DFT results

TaNbWC3 (P3m1), -1.5% biaxial strain in the (0001) plane; DFT-r2SCAN; strain along the (0001) plane normal: 1.295 %
matlockite-type yttrium oxide chloride, under biaxial strain of -1.5% in the (001) plane; rev-vdW-DF2; calculated band gap E_g: 5.01 eV
zinc(II) sulfide, freestanding sheet; DFT-PBE; ionization potential: 6.06 eV
SnTiS2Se2 (Cm, No. 8); PET-OMat-S (machine-learned potential); mean atomic volume: 24.1 Å³ per atom
NbWS2Se2 (P3m1, No. 156); r2SCAN+D3(BJ)-ATM (remark: doubtful: it includes the strain energy of another functional's geometry); formation energy from the elements: -0.94 eV atom⁻¹
CuAgTi2 (P4mm, No. 99); EAM (force field) (remark: doubtful: it relaxed to a cell whose proportions differ from the given one's by over 8%); compression modulus: 97 GPa
GeSiC2 (P3m1, No. 156), under biaxial strain of -1% in the (0001) plane; DFT-HSE06; calculated min. direct gap: 4.251 eV
TaNbMo2 (Imm2); PET-OMat-S (machine-learned potential) (remark: without LO-TO splitting); highest Γ-point phonon frequency: 244 cm-1
PtRu2 (P63/mmc, No. 194); WC; density of states within about 0.2 eV of the Fermi energy: 1.143 states/eV per atom
NbHfEuKO6 (P4/nmm, No. 129); DFT-r2SCAN; magnetic moment: 0.69 μB/atom
AlGa5Sb6 (P3m1, No. 156), under 3 GPa pressure; r2SCAN+rVV10; electron effective mass: 0.08 m₀
Pb2SSe (R-3m, No. 166); MACE-MPA-0 (machine-learned potential); relative energy vs. the C2/m polymorph: -0.62 meV/atom
GaInPAs (I212121, No. 24); DFT (LDA); calculated band gap E_g: 0.27 eV
Cu3NiPt (P3m1, No. 156), constrained to the PtNiAl3 lattice; SCAN (remark: doubtful); density of states within about 0.2 eV of the Fermi energy: 0.786 states/eV per atom
TaSi4C3Ge2 (P3m1), at 0.5 GPa; DFT-PBEsol; density of states within about 0.2 eV of the Fermi energy: 0.305 states/eV per atom
Ti2Si3C5 (P3m1, No. 156), +0.8% strain applied along the [1-100] axis; DFT (LDA) (remark: doubtful); hole effective mass m_h* harmonically averaged over directions: 0.724 m₀
Si3C2Ge (I-4m2); DFT-PBEsol; mean atomic volume: 13.1 Å³ per atom
VNBr (Cmmm), at 6 GPa; DFT-r2SCAN; magnetic moment: 0.23 μB/atom
Mo3HfN4 (P4/mmm, No. 123); DFT-PBEsol; formation energy from the elements: -0.65 eV atom⁻¹
Co2PdFe (I4/mmm, No. 139), under biaxial strain of -1.2% in the (001) plane; DFT-r2SCAN; mean atomic volume: 12.2 Å³ per atom
Ag2K3Rb3O2 (Pmmm, No. 47); DFT-r2SCAN (remark: doubtful); electron effective mass: 0.36 m₀
Nb4P2O (P-6m2, No. 187); DFT-r2SCAN; mean atomic volume: 15.7 Å³ per atom
Li6CO (P-6m2, No. 187); MACE-MPA-0 (machine-learned potential) (remark: without LO-TO splitting); highest Γ-point phonon frequency: 601 cm-1
zirconium titanate (I41/amd, No. 141), under biaxial strain of +1.5% in the (100) plane; rigid-ion Morse (force field); mean atomic volume: 12.5 Å³ per atom